At the r²SCAN+rVV10 level, the etch step (*Ge)GeF3 + HF(g) → *GeH + GeF4(g) (HF breaking the last Ge-Ge back bond; once the site has reacted with 2 F2) on dimerized Ge(100)-(2×1) with one terminal Ge-F bond per dimer atom (periodic slab with a lateral area of 1.28 nm²) (remark: may include the relief of strain in an etched pit) shows a length of the new Ge-H bond in the product of 1.52 Å. According to r²SCAN+rVV10, the etch step H(g) → H (on its neighbour Ge), with the surface's Ge-Ge parted (the first reaction of H• near the Ge-Ge back bond of (*Ge)2(*SiH)GeH) on Si0.5Ge0.5(100)-(2×1) with its dimer atoms each bearing one H (lateral cell area of 1.22 nm²) (remark: one random arrangement of the alloy) has a length of the new Ge-H bond in the product of 1.56 Å.